Compound  System  Functional  Substitution energy [eV]
infinite-layer CaCuO2  Na_Ca center, on 1 of 8 sublattice sites  GGA-PBEsol  3.7